Al6 Y1 (space group No. 125), neutral interstitial O (O_i), Al-rich case, periodic cell with 28 atoms; DFT (LDA) (remark: doubtful: it includes the strain energy of another functional's geometry); defect formation enthalpy ΔHf -4.19 eV
Ba1 Ca1 Se4 Sr2 (space group No. 10), Sb substitutional on Se (Sb_Se) (next to 2 Ba, 1 Ca and 3 Sr), on 1 of 16 sublattice sites; DFT (PBEsol); total spin moment per cell 1 μ_B; largest on-site spin moment 0.451 μ_B
Ag3 Cu4(11-20) surface (space group No. 166), 6.8-Å-thick slab; LDA (VWN) (remark: doubtful: the k-mesh, or the interpolation on it, may be too coarse); average DOS within approximately ±0.2 eV of the Fermi level 0.340 states/eV per atom
Pd4 Si4 Sr1 (space group No. 87); DFT (PBEsol); average DOS within approximately ±0.2 eV of the Fermi level 0.226 states/eV per atom; arithmetic mean of the Voigt and Reuss shear moduli 41.85 GPa; VRH-averaged elastic modulus E 112.5 GPa; C11 161.9 GPa; C12 116.9 GPa; C13 62.68 GPa